Calculated properties

Within GGA-PBEsol, diffusion of the Al vacancy in bulk CsCl-type NiAl (remark: not checked against measurements) is found to have a migration energy (E$_{m}$) of 1.91 eV.
the gas-phase dissociative ionization e⁻ + SiMe2Et → SiMe2⁺ + C2H5 + 2 e⁻ was studied in r²SCAN-D4//ωB97X-D3(BJ) (remark: not checked against measurements), where its minimum energy thermochemically required for the reaction at 0 K equals 10.07 eV.
Within HSE, wurtzite Al0.67Sc0.33N with compensating vacancies on 2.08% of the cation sites and compensating vacancies on 2.08% of the N sites (stress-free, one quasi-random Al31Sc16N47 cell, single domain) is found to have a piezoelectric strain coefficient d$_{33}$ of 27.5 pm/V, a piezoelectric strain coefficient d$_{31}$ of -9.4 pm/V, a piezoelectric strain coefficient d$_{15}$ of -2.0 pm/V and an effective thin-film piezoelectric constant d33,f, clamped in plane, along c of 14.61 pm/V.
Within LC-ωPBE-D3(BJ)/SMD//B3LYP-D4, the cleavage of the Si–N bond of the silicon nitride cluster model Si(NH$_{2}$)$_{3}$-NHSiH$_{3}$ by H$_{2}$SO$_{4}$ in aqueous solution (3 additional explicit water molecules, 1 M preassociated etchant, associative pathway) (remark: this method missed its lab check; probably overstates the barrier, as another protonated group would leave first; ωB97M-V's Si-N barriers are far below those from measured etch rates) is found to have a Gibbs free energy barrier at 25 °C (largest rise from the reactants or any preceding minimum) of 62.1 kJ/mol and a base-10 logarithm of the per-bond Eyring rate in s⁻¹ at 25 °C and a pre-associated etchant concentration of 1 mol L⁻¹ of 1.9.
Within LAK ΔSCF on r²SCAN geometries, a random atom in amorphous InGaZnO4 (cooled at 270 K/ps) (defect-free) (remark: not checked against measurements; a learned potential made the glass) is found to have an In 3d core-level shift (CLS) averaged over 16 sites and referenced to the mean In binding energy in the defect-free film of 0.09 eV, a lowest In 3d core-level shift among 16 sites, relative to the mean In 3d binding energy of the defect-free film of -0.27 eV, a maximum ΔE$_{B}$(In 3d) over 16 sites, referenced to the mean for In in the defect-free film of 0.55 eV, a 1-sigma scatter of the indium 3d core-electron binding energy shift (ΔCEBE) across 16 sites of 0.24 eV, a mean In 3d core-level binding-energy shift over the 10 sites bonded to 5 O (relative to the In mean in the defect-free film) of 0.18 eV and a mean In 3d core-level binding-energy shift over the 6 sites bonded to 6 O (relative to the In mean in the defect-free film) of -0.07 eV.
conversion of surface-bound cyclo[C(CH(CH$_{2}$)$_{2}$)CHCC(CH$_{3}$)(O)CHCH] to cyclo[C(CH(CH$_{2}$)$_{2}$)CCHC(CH$_{3}$)(O)CCH] by O adatoms, with OH* as co-product, on Ru(10$\bar{1}$5) was studied in rev-vdW-DF2, where its transition-state C–H bond length for the bond being broken equals 1.48 Å, its H–O distance in the transition state, forming bond equals 1.22 Å, its absolute value of the transition-state imaginary frequency, frozen slab equals 1522 1/cm, its total net Bader charge of the adsorbed species in the TS geometry equals -2.21 e and its ZPE(TS) − ZPE(reactant state) equals -0.14 eV.
Within transition-state theory on CCSD(T)//PBE0-D3(BJ), the gas-phase reaction SiHCl3 + NH3 → SiCl3(NH2) + H2 (remark: not checked against measurements; the barrier from the reactants' complex may be much higher) is found to have a log10 of the effective first-order rate constant in s⁻¹ for 100 Pa of coreactant at 200 °C of -15.6, a log10 of the effective first-order rate constant in s⁻¹ for 100 Pa of coreactant at 300 °C of -12.4 and a log10 of the effective first-order rate constant in s⁻¹ for 100 Pa of coreactant at 400 °C of -10.2.
ScNiC$_{2}$ [P4/nmm, #129] (r2SCAN-relaxed structure) was studied in HSE, where its ρ₀λ product along a (constant mean free path approximation) equals 14.3 ×10⁻¹⁶ Ω m², its ρ₀λ product along c (constant mean free path approximation) equals 13.1 ×10⁻¹⁶ Ω m² and its resistivity × mean free path (constant MFP, based on direction-averaged conductivity) equals 13.9 ×10⁻¹⁶ Ω m².
Within GGA-PBEsol, the band of the antisymmetric Si-O stretch of O bonded to two Si (one mode per cell) at the reacting site before the step O-SiHCl2* + H2O → O-SiHCl(OH)* + HCl (earlier: SiHCl3 binds at O-H and loses Cl as HCl) on OH-terminated amorphous SiO$_{2}$ (4.1 OH nm⁻²) (simulation cell of 1.5 nm²) (remark: such values missed their lab check in r2SCAN+rVV10; one small patch, and a learned potential made the glass) is found to have a harmonic frequency of 1124 1/cm.
Within HSE, the Al-In pair ($\mathrm{Al_{Si}}$–$\mathrm{In_{Si}}$) in Si (lowest-energy configuration for each charge state) (remark: the pair may not be bound) is found to have a (-1/-2) charge transition level above the VBM at +1.5% hydrostatic volume change of 1.142 eV.
Within HSE, a Ni dopant on a La site in hexagonal La$_{2}$O$_{3}$ [P$\bar{3}$m1, #164] (using elemental reference phases for the atomic chemical potentials) (remark: a hybrid suits this metal reservoir poorly; not checked against measurements) is found to have an E$_{form}$ (E$_{F}$ at midgap) of 6.35 eV, a ground-state defect charge for E$_{F}$ − E$_{V}$ = E$_{g}$/2 of -1 e, a formation energy at the VBM for charge state +3 of 4.12 eV, a formation energy at the VBM for charge state +2 of 4.94 eV, a formation energy at the VBM for charge state 0 of 7.53 eV and a formation energy at the VBM for charge state -1 of 8.98 eV.
Within LC-ωPBE-D3(BJ)/SMD//B3LYP-D4, Si–N bond cleavage by H$_{3}$PO$_{4}$ at Si(NH$_{2}$)$_{2}$-NH in the Si(NH$_{2}$)$_{2}$NH(SiH$_{2}$NH)$_{2}$ ring (silicon nitride cluster model) in aqueous solution (3 extra explicit H2O, [etchant] = 1 M, associative pathway) (remark: this method missed its lab check; in ωB97M-V/SMD it lies below a neighboring minimum, so is no barrier from that side) is found to have a G$_{rel}$ of the 2nd TS (H transfer, 25 °C, reference: reactants at infinite separation) of -31.6 kJ/mol.